Computed values

With optB88-vdW, we obtain for ordered Sn0.4Si0.2Ge0.4 [R3m] (remark: doubtful: it includes the strain energy of another functional's geometry) a Sn2Si3–Sn2Ge3 mixing energy (R3m endmembers as reference) of 5.262 meV atom⁻¹. Calculations on ordered Sn0.4Si0.4Ge0.2 [R3m] with HSE06 yield a Sn2Si3–Sn2Ge3 mixing energy (R3m endmembers as reference) of 12.16 meV atom⁻¹.